Within r2SCAN-L, NbVMo2Pt8 (No. 69) is found to have a formation energy of -0.48 eV/atom.
An indium substitutional on tin (In_Sn) (site 2 of 3) in VSn3S6Se2 (No. 10) (site fraction 1/6) was studied in rVV10, where its substitution energy equals 0.22 eV.
Within optB86b-vdW, a neutral Mo vacancy in W2MoS5Te (P3m1) (36-atom cell, from the pure elements) (remark: doubtful: it includes the strain energy of another functional's geometry) is found to have a formation energy of 6.65 eV.
A nanosheet of PdF4 (No. 64) (N = 2 layers) was studied in r2SCAN+D3(BJ), where its mean distance to the nearest neighbour equals 1.913 Å, its height between the outermost atoms equals 7.796 Å and its mean spacing of the layers equals 4.782 Å.
A manganese substitutional on iron (MnFe) (12-fold site) in Fe5GaP (No. 123) (site fraction 1/20) was studied in HSE06 (remark: doubtful), where its substitution energy equals 0.35 eV.
VIrAl2 (No. 225) was studied in LDA, where its density of states within about 0.4 eV of the Fermi level equals 0.655 states/eV per atom, its spin polarisation near the Fermi level equals 63.88 % and its largest spin moment on one atom equals 2.047 μB.
The (100) surface plane of Ca3PdZn8 (No. 12) (4.4 Å slab) was studied in EV93, where its density of states within about 0.2 eV of the Fermi level equals 0.561 states/eV per atom.
Within SevenNet-l3i5 (machine-learned potential), NaRuBi2O6 (No. 14) (remark: not the ground state) is found to have a formation energy of -1.22 eV/atom.
A boron substitutional on nitrogen (BN) in pyrite-type SiN2 (site fraction 1/16) was studied in mBJ, where its net spin moment of the cell equals 2 μB and its largest spin moment on one atom equals 0.568 μB.
Within PET-OMat-S+D3(BJ) (machine-learned potential), Pt4Ag2Se5S (Cm) is found to have a shear modulus (Hill average) of 25.27 GPa, a Young's modulus (Hill average) of 68.25 GPa, a highest zone-centre vibration of the computed cell of 330.2 cm⁻¹, an energy of mixing from Pt2AgSe3 and Pt2AgS3 in the P-3m1 structure of 3.280 meV/atom, a Poisson's ratio (Hill average) of 0.350 and a longitudinal speed of sound in a polycrystal of 3.304 km/s.
Within PBEsol, a nanosheet of ZrP2O6F2 is found to have an electron affinity of 3.66 eV.
The (100) surface plane of RbAgO2 (No. 63) (11.6 Å slab) was studied in HISS, where its calculated band gap equals 3.04 eV.